Crystal	System	Method	Remark	Nuclear quadrupole coupling constant C_Q of ⁷¹Ga [MHz]
low-density a-InGaZnO₄ model with ρ = 4.75 g·cm⁻³	Ga atom (bonded to 5 O at 1.83 to 2.21 Å), melt-quench model no. 7, without defects	LAK on r2SCAN geometries	such values missed their lab check; a learned potential made the glass	-27.4